DFT results

[r²SCAN+rVV10] K4In13Bi10 in I-43m: volume per atom = 36.2 Å³ per atom
[DFT-r2SCAN] 4Hb-TaS2: rms electron velocity at the Fermi level = 4.24 10⁵ m/s, r2SCAN mean in-plane plasma frequency ω_p,∥ = 4.25 eV
[DFT-r2SCAN] Ga2Si4O11 in P1: static k value = 5.1
[r²SCAN+rVV10] CaTe in P6_3/mmc, nonmagnetic calculation: calculated density = 3.54 g/cm³, cohesive energy E_c = 4.10 eV per atom; vs measured: CaTe (B1, Fm-3m): density 4.33 g/cm³; CaTe (Fm-3m): cohesive energy 662 kJ/mol (heats of formation)